1. HfTi2SnS8 [C2/m], Sb substituting for S (next to 1 Hf and 2 Ti), 1 in 32: r2SCAN meta-GGA density of electronic states g(E) within roughly 0.4 eV on either side of the Fermi level 0.291 states/eV per atom